Calculated properties

CaAlF5 in P21/c, electrons by r²SCAN + SOC => peak thermoelectric power factor per relaxation time at 300 K 3.1 ×10¹⁰ W/(m K² s), peak thermoelectric power factor per relaxation time at 600 K 8.8 ×10¹⁰ W/(m K² s), peak thermoelectric power factor per relaxation time at 900 K 17 ×10¹⁰ W/(m K² s)
Ca2AlTaO6 in P21/c, electrons in the conduction band by HSE06 + SOC => peak thermoelectric power factor per relaxation time at 300 K 8.9 ×10¹⁰ W/(m K² s), peak thermoelectric power factor per relaxation time at 600 K 23 ×10¹⁰ W/(m K² s), peak thermoelectric power factor per relaxation time at 900 K 31 ×10¹⁰ W/(m K² s)